Calculated properties

Formula & Symmetry & System & Functional & Average nearest-neighbour interatomic distance [Å] & Shortest bond length from Nb to its first coordination sphere [Å] & Largest Nb–ligand distance in the first coordination shell [Å] \\
\hline
CoNbTi$_{4}$ & P4/mmm & +4.5% shear strain between [001] and [100] & r2SCAN & 2.687 & 2.871 & 3.039 \\